## Ge4S2SeTe [Cm, monoclinic]
DFT (r2SCAN) results
remark: doubtful: it relaxed to a cell whose proportions differ from the given one's by over 8%
E_form: -0.13 eV/atom

## MgZn5Te2Se4 [Cm, monoclinic]
MACE-MPA-0+D3(BJ) (machine-learned potential) results
E_form: -0.63 eV/atom

## Cu2ZnSiS4 [Pc]
WC results
remark: doubtful: it includes the strain energy of another functional's geometry
E_form: -0.58 eV/atom

## HgSbP [P3m1, trigonal]
PET-OMAD-S (machine-learned potential) results
E_form: 0.07 eV/atom